In₂Zn₃Te₆ (R3, No. 146) / r2SCAN+rVV10 and r2SCAN / strongest infrared line: 169 cm-1 / strongest infrared line's intensity: 414 km/mol / total infrared intensity: 1445 km/mol / highest polar longitudinal frequency: 206 cm-1
ErSCl (Pmmn, No. 59) / r2SCAN+rVV10 and r2SCAN / strongest infrared line: 250 cm-1 / strongest infrared line's intensity: 468 km/mol / total infrared intensity: 985 km/mol / highest polar longitudinal frequency: 358 cm-1
VCaSi₂O₆ (C2/c, No. 15) / r2SCAN+U and HSE06 / strongest infrared line: 868 cm-1 / strongest infrared line's intensity: 1080 km/mol / total infrared intensity: 7032 km/mol / highest polar longitudinal frequency: 1138 cm-1
nickel trifluoride (R3̄, No. 148) / PBEsol+U / strongest infrared line: 605 cm-1 / strongest infrared line's intensity: 454 km/mol / total infrared intensity: 925 km/mol / highest polar longitudinal frequency: 655 cm-1
BiGdO₃ (Cm, No. 8) / r2SCAN and HSE06 / strongest infrared line: 353 cm-1 / strongest infrared line's intensity: 820 km/mol / total infrared intensity: 4066 km/mol / highest polar longitudinal frequency: 632 cm-1
MoCa₃N₃ (Cmcm, No. 63) / r2SCAN+U and PBEsol+U / strongest infrared line: 372 cm-1 / strongest infrared line's intensity: 2006 km/mol / total infrared intensity: 8359 km/mol / highest polar longitudinal frequency: 774 cm-1
Ba₇Cl₂F₁₂ (P6̄, No. 174) / r2SCAN / strongest infrared line: 193 cm-1 / strongest infrared line's intensity: 981 km/mol / total infrared intensity: 4621 km/mol / highest polar longitudinal frequency: 355 cm-1
MnCuBi₂O₆ (C2, No. 5) / r2SCAN+U and HSE06 / strongest infrared line: 381 cm-1 / strongest infrared line's intensity: 1368 km/mol / total infrared intensity: 10616 km/mol / highest polar longitudinal frequency: 651 cm-1
CaCoGeO4 (Pnma) / r2SCAN+U and HSE06 / strongest infrared line: 348 cm-1 / strongest infrared line's intensity: 649 km/mol / total infrared intensity: 3651 km/mol / highest polar longitudinal frequency: 813 cm-1
GaLaSr₂O₅ (Fmmm, No. 69) / r2SCAN / strongest infrared line: 654 cm-1 / strongest infrared line's intensity: 843 km/mol / total infrared intensity: 6474 km/mol / highest polar longitudinal frequency: 740 cm-1
tritin octafluoride (P2₁/c, No. 14) / r2SCAN+rVV10 and r2SCAN / strongest infrared line: 360 cm-1 / strongest infrared line's intensity: 421 km/mol / total infrared intensity: 3673 km/mol / highest polar longitudinal frequency: 605 cm-1
La₄SrSi₃O₁₃ (P6₃, No. 173) / r2SCAN / strongest infrared line: 917 cm-1 / strongest infrared line's intensity: 4699 km/mol / total infrared intensity: 16636 km/mol / highest polar longitudinal frequency: 995 cm-1
Ti₂SrO₅ (C2, No. 5) / r2SCAN / strongest infrared line: 279 cm-1 / strongest infrared line's intensity: 1364 km/mol / total infrared intensity: 11672 km/mol / highest polar longitudinal frequency: 878 cm-1
Y₂CoS₂O₁₄Te₂ (P1̄, No. 2) / r2SCAN+U and HSE06 / strongest infrared line: 1161 cm-1 / strongest infrared line's intensity: 2262 km/mol / total infrared intensity: 14575 km/mol / highest polar longitudinal frequency: 1227 cm-1
PdRb₂C₂ (P3̄m1, No. 164) / r2SCAN / strongest infrared line: 307 cm-1 / strongest infrared line's intensity: 137 km/mol / total infrared intensity: 348 km/mol / highest polar longitudinal frequency: 510 cm-1
BaCa2WN4 (Pmn21) / r2SCAN / strongest infrared line: 689 cm-1 / strongest infrared line's intensity: 2285 km/mol / total infrared intensity: 8158 km/mol / highest polar longitudinal frequency: 898 cm-1
Ag₂SrBaTe₂F₂ (P4mm, No. 99) / r2SCAN / strongest infrared line: 251 cm-1 / strongest infrared line's intensity: 688 km/mol / total infrared intensity: 1872 km/mol / highest polar longitudinal frequency: 326 cm-1
K2Ti(IO3)6 (R-3) / r2SCAN / strongest infrared line: 620 cm-1 / strongest infrared line's intensity: 8790 km/mol / total infrared intensity: 25809 km/mol / highest polar longitudinal frequency: 830 cm-1
ZnCdSi₂As₄ (I4̄, No. 82) / r2SCAN / strongest infrared line: 389 cm-1 / strongest infrared line's intensity: 796 km/mol / total infrared intensity: 1707 km/mol / highest polar longitudinal frequency: 402 cm-1
olivine-type TbNaGeO₄ / r2SCAN / strongest infrared line: 647 cm-1 / strongest infrared line's intensity: 561 km/mol / total infrared intensity: 4018 km/mol / highest polar longitudinal frequency: 854 cm-1
AgAlSe2 (P-4m2) / r2SCAN+rVV10 and r2SCAN / strongest infrared line: 321 cm-1 / strongest infrared line's intensity: 681 km/mol / total infrared intensity: 981 km/mol / highest polar longitudinal frequency: 421 cm-1
NiV₂O₁₀P₂ (P2₁/c, No. 14) / r2SCAN+U and HSE06 / strongest infrared line: 792 cm-1 / strongest infrared line's intensity: 3594 km/mol / total infrared intensity: 16857 km/mol / highest polar longitudinal frequency: 1212 cm-1
ZnIn2Te4 (P-42m) / r2SCAN+rVV10 and r2SCAN / strongest infrared line: 153 cm-1 / strongest infrared line's intensity: 328 km/mol / total infrared intensity: 957 km/mol / highest polar longitudinal frequency: 196 cm-1
CoCl₂·2H₂O (C2/m, No. 12) / r2SCAN+U+rVV10 and HSE06 / strongest infrared line: 3579 cm-1 / strongest infrared line's intensity: 3233 km/mol / total infrared intensity: 7106 km/mol / highest polar longitudinal frequency: 3650 cm-1